1. Mg3Sn [P63/mmc]: PET-OMat-S (machine-learned potential) lowest ω_opt(Γ) (< 0 if imaginary) 74.99 1/cm
2. orthorhombic SnGePI [Pmn2_1]: rev-vdW-DF2 lowest ω_opt(Γ) (< 0 if imaginary) 35.81 1/cm
3. InGa2Al2As5 [I-4m2]: DFT-PBEsol lowest ω_opt(Γ) (< 0 if imaginary) 49.13 1/cm
4. MnNi4 [I4/mmm]: PET-OMat-S (machine-learned potential) lowest ω_opt(Γ) (< 0 if imaginary) 127.7 1/cm